Calculations on a neutral K vacancy defect in perovskite potassium trifluoronickelate (Pm-3m) (40-atom host supercell, chemical potentials taken from the elemental phases) with vdW-DF2 (remark: doubtful: it includes the strain energy of another functional's geometry) yield a formation energy of 5.20 eV.
With optB86b-vdW, we obtain for a neutral Te vacancy (site 1 of 6) in Be2HgZn3Te6 (Cm) (36-atom cell, from the pure elements) (remark: doubtful: it includes the strain energy of another functional's geometry) a formation energy of 3.03 eV.
Calculations on neutral N in an interstitial position in PtLaMg (P31m) (27-atom host supercell, chemical potentials taken from the elemental phases) with rev-vdW-DF2 (remark: doubtful: it includes the strain energy of another functional's geometry) yield a formation energy of -1.04 eV.
Calculations on a neutral Au-on-Pd antisite in Ba3Pd4Au4 (I-42m) (33-atom cell, from the pure elements) with HSE (remark: doubtful: it includes the strain energy of another functional's geometry) yield a formation energy of 0.18 eV.
With r²SCAN+D3(BJ)-ATM, we obtain for a neutral Al vacancy defect (next to 1 As and 3 Sb) in Al3In4As4Sb3 (R3m) (42-atom host supercell, chemical potentials taken from the elemental phases) (remark: doubtful: it includes the strain energy of another functional's geometry) a formation energy of 3.03 eV.
Calculations on a neutral Se vacancy (2-fold site) in Al2Se3 (I41md) (30-atom cell, Al-rich) with r²SCAN yield a formation energy of 1.85 eV.
Calculations on a neutral B interstitial in VGe2 (I4/mmm) (27-atom cell, V-rich) with r²SCAN+D3(BJ) yield a formation energy of 1.01 eV.
With r²SCAN, we obtain for a neutral Si vacancy defect (site 1 of 2) in ZnCaSi2N4 (I-4) (40-atom host supercell, chemical potentials taken from the elemental phases) a formation energy of 9.85 eV.
Calculations on a neutral Hg vacancy (site 3 of 3) in Hg3Zn5S8 (Pm) (32-atom cell, from the pure elements) with r²SCAN+rVV10 yield a formation energy of 2.69 eV.
With HSE, we obtain for a neutral Pt vacancy defect in AlPtCoTi (I-4m2) (32-atom host supercell, chemical potentials taken from the elemental phases) (remark: doubtful: it includes the strain energy of another functional's geometry) a formation energy of 3.86 eV.
Calculations on neutral Se on the Sn site (site 2 of 2) in PtSn2TiSe8 (P2/m) (24-atom host supercell, chemical potentials taken from the elemental phases) with SOGGA11 (remark: doubtful: it includes the strain energy of another functional's geometry) yield a formation energy of 1.90 eV.
Calculations on neutral Ni on the Sb site (5-fold site) in Sn2Ni3Sb2 (P1) (35-atom host supercell, chemical potentials taken from the elemental phases) with MACE-MPA-0 (machine-learned potential) yield a formation energy of 1.01 eV.
Calculations on a neutral H interstitial in Y8SbAs3Te4 (R-3m) (32-atom cell, from the pure elements) with mBEEF (remark: doubtful: it includes the strain energy of another functional's geometry) yield a formation energy of 0.12 eV.
With LDA, we obtain for a neutral O self-interstitial in Zr3GeO8 (I-42m) (24-atom host supercell, chemical potentials taken from the elemental phases) (remark: doubtful: it includes the strain energy of another functional's geometry) a formation energy of 1.18 eV.
Calculations on a neutral Co vacancy defect in Co2MnSi (P4/mmm) (32-atom host supercell, chemical potentials taken from the elemental phases) with GAM (remark: doubtful: it includes the strain energy of another functional's geometry) yield a formation energy of 2.89 eV.
With rev-vdW-DF2, we obtain for neutral In on the Ag site in In3AgLa2 (P3m1) (36-atom host supercell, chemical potentials taken from the elemental phases) (remark: doubtful: it includes the strain energy of another functional's geometry) a formation energy of -0.12 eV.